We ran HSE06 on r²SCAN geometries on a Zn atom (with a share of the trapped electrons; neighbours O at 2.00, 2.13 and 2.19 Å; nearest metal Ga at 2.70 Å; 1.56 Å from the defect) at an O vacancy (charge 0; the missing O was bonded to 1 Ga and 2 Zn; nearest metals Zn at 1.6 Å, Zn at 1.6 Å, Ga at 1.6 Å, Zn at 3.3 Å and Zn at 3.4 Å) in amorphous Ga-Zn oxide (Ga:Zn = 1:2) (remark: such values missed their lab check; a learned potential made the glass) and found that its C_Q (e²qQ/h) of ⁶⁷Zn is -24.0 MHz and its η (EFG) is 0.17.
We ran HISS on the Ti-on-Si substitutional center near the interface of SiO2 with the polar basal planes of 4H-SiC (1.3 Å into the amorphous SiO2 from interface 2, the C face, (000-1), of 4H-SiC against SiO2, at a site bonded to 1 C + 3 O) (remark: one site in one model; the same calculation in HSE06 missed its lab check) and found that its (0/-1) charge transition level above the VBM of 4H-SiC is 3.62 eV.
When the La–vacancy complex (La_Zr–V_O) in monoclinic ZrO2 (charge 0, spin 1/2, on the O site with 3 Zr at a mean 2.09 Å, about C1 symmetry, nucleus: Zr with 6 O at 2.03 to 2.28 Å, with the most spin) is calculated with PBEsol on HSE06 geometries (remark: hardly checked against measurements for such a metal; much of the isotropic part may be the PAW potential's error; the isotropic part is numerically unsure by about 3 MHz; the orbital term is left out, and may be large; the isotropic part lacks core polarization), the ⁹¹Zr Fermi contact term A_iso is -55.6 MHz.
When the reaction NH3(g) + H* → NH2* + H2(g) (exchange with a surface group; the molecule's H atom bonds to the surface group's H atom, and the rest of the molecule stays on the surface) at a surface In atom on H-covered InN(0001) (H on three top atoms in four, 1.30 nm² cell) is calculated with r²SCAN+rVV10, the change in zero-point energy on adsorption, before reaction is 0.11 eV and the ZPE(separated products) − ZPE(separated reactants) is -0.10 eV.
When an O atom (bonded to 2 In and 1 Ga; 2.97 Å from the defect) at an O vacancy holding two H (charge 0; as two H on metals; the missing O was bonded to 2 In and 2 Ga; nearest metals Ga at 2.2 Å, In at 2.3 Å, In at 2.4 Å, Ga at 2.5 Å and In at 3.4 Å) in a-In–Ga–Zn–O with cation ratio In:Ga:Zn = 2:3:1 is calculated with DFT (r2SCAN) (remark: not checked against measurements; a learned potential made the glass; with the core hole its sign may differ), the O 1s binding energy shift in the initial-state approximation, relative to the O mean in the pristine film is -0.51 eV and the O 1s BE shift (initial state only, same atom, defective minus pristine) is -0.13 eV.
We ran hybrid DFT (HSE06) on the N–N complex (N_O–N_O) in ferroelectric orthorhombic HfO2 (charge +3, spin 1/2, on the O site with 3 Hf at a mean 2.10 Å and the O site with 4 Hf at a mean 2.18 Å, about C1 symmetry, nucleus: O with 3 Hf at 2.04 to 2.16 Å, 2.62 Å from the atom with the most spin) (remark: the electron may be partly the host's own) and found that its principal component of A(¹⁷O) with the smallest absolute value is -5.58 MHz, its ¹⁷O HFC principal value Aii (second largest in magnitude) is -5.73 MHz, its ¹⁷O A-tensor eigenvalue of largest magnitude is -17.6 MHz and its core spin-polarisation contribution to A_iso(¹⁷O) is 3.06 MHz.
When a supported Fe_6 cluster on NH2- and NH-covered β-Si3N4(10-10) (4.5 and 4.5 per nm², respectively) (lowest total energy among the structures sampled, no cluster-surface reaction) is calculated with rev-vdW-DF2 (remark: the same calculation in r2SCAN+rVV10 missed its lab check; may include a change of the surface itself; rests on an intact structure that is metastable against reacting with the surface), the per-atom dissociation energy of the supported cluster into isolated adatoms is 2.01 eV and the E_(N−1) + E1 − EN (adsorbed clusters and isolated adatom) is 2.37 eV.
We ran r²SCAN+rVV10 on the band of the bend of OH bonded to Ga (the higher in wavenumber of 2 such; one mode per cell) at the reacting site before the step O-H* + HfCl4 → O-HfCl3* + HCl on amorphous InGaZnO4 surface with 6.9 OH groups per nm² (cell area 1.2 nm²) (remark: not checked against measurements; one small patch, and a learned potential made the glass) and found that its out-of-plane IR intensity per cell is 19 km/mol.
We ran r²SCAN+rVV10 on a single Co adatom on Ir(111) covered by one pseudomorphic Cu layer (remark: the added element's arrangement is assumed) and found that its nearest-neighbor Cu distance at the saddle point of the minimum-barrier hop is 2.30 Å, its adatom height at the transition state of the easiest hop, relative to the clean surface's outermost atom is 1.68 Å, its Bader charge at the saddle point of the lowest-barrier hop is 0.16 e and its magnitude of the adatom's Hirshfeld magnetic moment (spin only) at the easiest hop's transition state is 2.16 μB.
When the Ti vacancy (V_Ti) in tetragonal SrTiO3 (spin magnetic moments of 0 and 1 μB in charge states 0 and -1, respectively, metastable in charge state 0) is calculated with DD-r²SCAN (remark: a lower electronic state was found; one charge is never the lowest (negative U); one charge would lose its carrier to a band; depends on the cell's size; may include a distortion of the host itself; such values missed their lab check), the PL band width W(0 K) for electron capture by the 0 state is 0.49 eV.
We ran r²SCAN+rVV10//rev-vdW-DF2 on the reaction Si3H8* + Cl* → SiH3SiH2SiH2* + HCl* on Ru/Si-terminated CsCl-type RuSi(110) precovered with 7.2 Cl per nm² (0.97 nm² cell) (remark: not checked against measurements; the surface itself rearranges; the layer rearranges into a higher form than its reference, and a lower one may exist; it may split as it lands; an adsorbed state may be short-lived) and found that its reaction energy E_rxn, non-interacting separate adsorbates is 1.09 eV.
When the reaction Mo((CH3)3CN)2(N(CH3)2)2* → Mo(CH3C(CH2)(CH3)N)((CH3)3CN)(N(CH3)2)2* + H* on Mo(110) precovered with 2.3 (CH3)3CN per nm² (1.75 nm² cell) is calculated with rev-vdW-DF2 (remark: this method missed its lab check on clean surfaces' barriers), the activation energy from the adsorbed reactant is 0.72 eV.